Simulation summary

Calculations on boron interstitial migration in wurtzite AlN (P6₃mc, #186) (-1 charge state, unpaired electrons: 2) with HSE06 (remark: If the spin changes on the way, to 0 unpaired electrons, the barrier in r2SCAN could be as low as 0.70 eV; In HSE06 the form with 0 unpaired electrons is 0.08 eV lower, and its own barrier is 0.64 eV) yield an E_mig within the (0 0 1) plane of 2.00 eV.
Calculations on diffusion of silicon-site bismuth via silicon vacancies in 4H-SiC (+1 charge state, unpaired electrons: 2) with RPA+ on r2SCAN's orbitals (remark: The program warned of lost_moment; this method missed its lab check) yield an E_mig (within the (0 0 1) plane) of 6.94 eV.
With RPA+ on r2SCAN's orbitals, we obtain for tungsten interstitial migration in diamond-cubic C (neutral) a 3D migration barrier of 4.34 eV.
Calculations on nitrogen interstitial migration in tetragonal SrTiO₃ (-1 charge state) with CCSD(T) embedded in RPA+ (remark: this method missed its lab check) yield a 3D migration barrier of 1.16 eV.
Calculations on nitrogen interstitial migration in rutile TiO₂ (+3 charge state) with CCSD(T) embedded in RPA+ (remark: this method missed its lab check) yield a 3D migration barrier of 1.00 eV.
With HSE06 on a learned potential's paths, we obtain for v_Mn migration in β-Mn₂V₂O₇ (C2/m, #12) (ion charge: 2, path: the easiest) a diffusion energy barrier of 0.86 eV.
With HSE06, we obtain for fluorine interstitial migration in α-quartz GeO₂ (P3₁21, #152) (-1 charge state) a migration barrier along [0 0 1] of 0.24 eV.
With RPA+ on r2SCAN's orbitals, we obtain for manganese interstitial migration in zinc-blende GaAs (+2 charge state, unpaired electrons: 5) a 3D migration barrier of 0.75 eV.